Formula & Case & Theory & Remark & Result \\
\hline
amorphous Si27Al21Te52 oxide & - & r²SCAN+rVV10 & a learned potential made the glass & site-averaged Al Born charge 2.97 e; site-averaged O Born charge -1.87 e; site-averaged Si Born charge 3.52 e; site-averaged Te Born charge 3.84 e \\
a-Te-Sb (21 at.% Sb, balance Te) & - & DFT-HSE06 & a learned potential made the glass & calculated Eg (without band tails) 1.058 eV \\
Zr-La-Ta-Cu metallic glass (20 at.% La, 19 at.% Ta and 10 at.% Cu, balance Zr) & - & DFT-r2SCAN & a learned potential made the glass; the alloy has partly unmixed; this method failed its lab check & thermal conductivity (electron + phonon) at 600 K 10.8 W/m·K \\
amorphous HfO2 & C on O's site, mean over sites & DFT-r2SCAN & the same calculation in HSE06 failed its lab check; a learned potential made the glass & (0/2-) transition level above the valence band 2.51 eV \\
amorphous Si47Y38Mg15 oxide & - & a learned potential & - & ρ_mass 3.640 g/cm³; number density (ρN) 75.553 atoms/nm³; mean cation coordination number 5.155 \\
a-Sn-Zr-In-O (cation ratio Sn:Zr:In = 76:14:10) & - & DFT-r2SCAN & a learned potential made the glass & static dielectric constant 14.775 \\
a-Se-Ge-As (32 at.% Ge and 7 at.% As, balance Se) & - & r²SCAN with HSE06's shift & a learned potential made the glass & refractive index at a wavelength of 1550 nm 2.652 \\
Ta-Si metallic glass (23 at.% Si, balance Ta) & - & DFT-r2SCAN & a learned potential made the glass; this method failed its lab check & total thermal conductivity at 300 K 4.47 W/m·K; electron thermal conductivity at 300 K 4.01 W/m·K; vibrational thermal conductivity κ_vib (300 K) 0.46 W/m·K \\
amorphous Si35Ge34Te31 & - & r²SCAN+rVV10 & a learned potential made the glass & harmonic lattice specific heat CV at 500 K 0.324 J/g·K; harmonic lattice specific heat CV at 600 K 0.328 J/g·K \\
amorphous zinc germanium tin oxide (Zn0.56Ge0.3Sn0.14O1.44) & - & r²SCAN+rVV10 & a learned potential made the glass & dens. 5.39 g/cm³ \\
a-Al3NO3 & Ni-on-Al substitution & DFT-HSE06 & this method missed its lab check in oxides; a learned potential made the glass; only 2 of 6 sites gave a value & SD of vertical charge transition level from E_VBM across defect sites (q: +1 → 0) 0.60 eV; SD of vertical charge transition level from E_VBM across defect sites (q: -1 → -2) 0.09 eV \\
amorphous silicon lanthanum titanium oxide (Si0.56La0.3Ti0.14O1.85) & - & r²SCAN+rVV10 & a learned potential made the glass & 300 K min. thermal conductivity (Cahill-Pohl) 0.91 W/m·K; Cahill-Pohl minimum thermal conductivity at high temperature 1.0 W/m·K; P-wave velocity VP 5.01 km/s; transverse acoustic velocity 2.74 km/s \\
a-Si0.511C0.278N0.211:H (10 at.% H, 2.580 g/cc) & - & r²SCAN+rVV10 & a learned potential made the glass; this method failed its lab check; its conductivities tend to be low & Allen–Feldman κ at 100 K 0.438 W/m·K; Allen–Feldman κ at 150 K 0.681 W/m·K; Allen–Feldman κ at 200 K 0.858 W/m·K; Allen–Feldman κ at 250 K 0.983 W/m·K; Allen–Feldman κ at 400 K 1.19 W/m·K; Allen–Feldman κ at 500 K 1.26 W/m·K \\
a-Ta2O5 & Bi-on-Ta substitution & DFT-HSE06 & this method failed its lab check; a learned potential made the glass & SD of the (0/-1) level above EV over sites 0.32 eV; SD of the (-1/-2) level above EV over sites 0.14 eV; SD of the (0/-2) level above EV over sites 0.20 eV \\
a-Se-In-Ge (17 at.% In and 15 at.% Ge, balance Se) & - & r²SCAN+rVV10 & a learned potential made the glass & optical dielectric constant 7.37; static dielectric constant 12.9 \\
Ti-P-Ta-Zr metallic glass (24 at.% P, 15 at.% Ta and 15 at.% Zr, balance Ti) & - & DFT-r2SCAN & a learned potential made the glass & dens. 6.88 g/cm³ \\
amorphous Hf72Al20La8 oxide & - & r²SCAN with HSE06's shift & a learned potential made the glass & calculated Tauc bandgap Eg 5.581 eV; refractive index at a wavelength of 633 nm 2.019 \\
amorphous Al78Hf22 oxide & - & r²SCAN+rVV10 & a learned potential made the glass & mass density ρm 4.892 g/cm³; elastic modulus (E) 150.990 GPa; mean cation coordination number 4.965; mean bond length 1.891 Å; formation energy relative to the pure elements -3.345 eV/atom \\
a-Ge-Se-S (40 at.% Se and 17 at.% S, balance Ge) & - & r²SCAN+rVV10 & a learned potential made the glass & harmonic lattice specific heat CV at 500 K 0.356 J/g·K; harmonic lattice specific heat CV at 600 K 0.359 J/g·K \\
amorphous silicon lanthanum barium oxide (Si0.52La0.25Ba0.23O1.645) & - & r²SCAN+rVV10 & a learned potential made the glass & harmonic lattice specific heat CV at 500 K 0.522 J/g·K; harmonic lattice specific heat CV at 600 K 0.546 J/g·K \\
a-Ta-Hf-Al-O (cation ratio Ta:Hf:Al = 80:14:6) & - & r²SCAN+rVV10 & a learned potential made the glass; this method failed its lab check; its conductivities tend to be low & AF thermal conductivity at 300 K 0.658 W/m·K; thermal diffusivity D at T = 300 K 0.302 mm²/s \\
amorphous silicon boron aluminum oxide (Si0.6B0.22Al0.18O1.8) & - & r²SCAN+rVV10 & a learned potential made the glass; the cells have voids & harmonic lattice specific heat CV at 100 K 0.278 J/g·K; harmonic lattice specific heat CV at 150 K 0.432 J/g·K; harmonic lattice specific heat CV at 200 K 0.563 J/g·K; harmonic lattice specific heat CV at 250 K 0.675 J/g·K; harmonic lattice specific heat CV at 300 K 0.770 J/g·K; harmonic lattice specific heat CV at 400 K 0.916 J/g·K \\
amorphous aluminum hafnium zirconium oxide (Al0.39Hf0.32Zr0.29O1.805) & - & r²SCAN+rVV10 & a learned potential made the glass & mass density ρm 5.997 g/cm³; elastic modulus (E) 134.817 GPa; mean cation coordination number 5.656; mean bond length 2.012 Å; formation energy relative to the pure elements -3.507 eV/atom \\
a-Ge-Te-Sn-Se (35 at.% Te, 15 at.% Sn and 15 at.% Se, balance Ge) & - & r²SCAN+rVV10 & a learned potential made the glass & harmonic lattice specific heat CV at 100 K 0.197 J/g·K; harmonic lattice specific heat CV at 150 K 0.222 J/g·K; harmonic lattice specific heat CV at 200 K 0.233 J/g·K; harmonic lattice specific heat CV at 250 K 0.239 J/g·K; harmonic lattice specific heat CV at 300 K 0.242 J/g·K; harmonic lattice specific heat CV at 400 K 0.246 J/g·K \\